DFT results

Calculations on a (100) film of Ni2Si (about 8 Å thick, with Pt for the outermost Ni) with HISS yield a DOS within ~0.2 eV of E_F of 0.202 states/eV per atom.

With vdW-DF-C09, we obtain for the (110) face of HfTi₃C₂N₂ (P4mm) (t_film = 8.7 Å) a calculated energy band gap of 0.00 eV.

Calculations on HfPt₃Se₈ (C2/m) with rVV10 yield a formation energy from the elements of -0.54 eV atom⁻¹.

With PET-OMat-S (machine-learned potential), we obtain for Sc₈Si₄TeSe₃ (R-3m) an elastic constant C44 of 57.73 GPa, a largest normal-mode wavenumber at the simulation cell's Brillouin-zone center of 342.7 cm-1, an energy of mixing ΔE_mix (reference states: Sc₂SiTe and Sc₂SiSe, both in space group R-3m) of 12.53 meV atom⁻¹, a ν (Hill average) of 0.261, an isotropic aggregate V_P of 5.547 km s⁻¹ and a transverse acoustic velocity v_T in polycrystalline form of 3.155 km s⁻¹.